{"compound": "Zr2TiSi2", "space_group": "P4/mbm", "system": "Sc substituting for Ti, 1 in 6", "method": "optB88-vdW", "DOS within ~0.4 eV of EF [states/eV per atom]": 0.847}
{"compound": "In2 Mo1 Pt9", "space_group": "P4/mmm, tetragonal", "system": "substitutional copper impurity at the platinum site (site 3 of 4), sublattice concentration 1/18", "method": "DFT (r2SCAN)", "length of lattice vector a [angstrom]": 3.977, "c [angstrom]": 11.95, "⟨d⟩ from the doped site to its 12 NNs [angstrom]": 2.818, "atomic volume change ΔΩ/Ω0 [%]": -0.709}
{"compound": "(110)-oriented Ge3 Si3 V1 W2 surface", "space_group": "I4mm, tetragonal", "system": "d_slab = 6.8 Å", "method": "DFT (r2SCAN)", "mean distance to the closest neighbouring atom [angstrom]": 2.529, "film thickness measured between the outermost atomic centers [angstrom]": 4.938, "separation of the closest pair of atoms [angstrom]": 2.458}
{"compound": "Nb5 Te4", "space_group": "I4/m, tetragonal", "system": "substitutional scandium impurity at the niobium site (7-fold site), sublattice concentration 1/15", "method": "hybrid DFT (HSE06)", "substitution energy E_sub [eV]": -1.4}
{"compound": "(100)-oriented Cu2 Ga7 Sr3 surface", "space_group": "C2/m, monoclinic", "system": "d_slab = 4.6 Å", "method": "BEEF-vdW", "electron work function [eV]": 3.4}
{"compound": "Li5 Nb1 O5", "space_group": "C2/c, monoclinic", "system": "neutral lithium on the niobium site, 44-atom cell, μi = μi(pure element)", "method": "WC", "remark": "doubtful: it includes the strain energy of another functional's geometry", "defect formation energy [eV]": 12.5}
{"compound": "Al4 Au1 Ga2 La1", "space_group": "P4/mmm, tetragonal", "system": "substitutional mercury impurity at the gallium site, sublattice concentration 1/8", "method": "DFT (r2SCAN)", "DOS within ~0.4 eV of EF [states/eV per atom]": 0.219}
{"compound": "Ba1 Ge2 Mg2 Zn2", "space_group": "R-3m, rhombohedral", "system": "substitutional gallium impurity at the germanium site, sublattice concentration 1/8", "method": "hybrid DFT (HSE06)", "remark": "doubtful", "DOS within ~0.4 eV of EF [states/eV per atom]": 0.229}
{"compound": "C2 Ge4 Si5 Sn1", "space_group": "P1, triclinic", "system": "neutral tin on the germanium site (site 2 of 4), 24-atom cell, μi = μi(pure element)", "method": "DFT (LDA)", "remark": "doubtful: it includes the strain energy of another functional's geometry", "defect formation energy [eV]": 0.6}
{"compound": "In5Ga2P5As2", "space_group": "Cm", "system": "Zn substituting for Ga (next to 4 P), 1 in 6", "method": "hybrid DFT (HSE06)", "calculated widest gap in the density of states around EF [eV]": 1.094, "calculated HOMO-LUMO gap [eV]": 0.000}
{"compound": "Au10 Sr1 Zn2", "space_group": "P-1, triclinic", "system": "neutral interstitial zinc, 26-atom cell, μi = μi(pure element)", "method": "hybrid DFT (HSE06)", "remark": "doubtful: it includes the strain energy of another functional's geometry", "defect formation energy [eV]": 0.9}
{"compound": "As3 K2 Mo3", "space_group": "P-6m2, hexagonal", "system": "substitutional tantalum impurity at the molybdenum site (site 2 of 2), sublattice concentration 1/12", "method": "DFT-PBEsol", "DOS within ~0.4 eV of EF [states/eV per atom]": 0.507}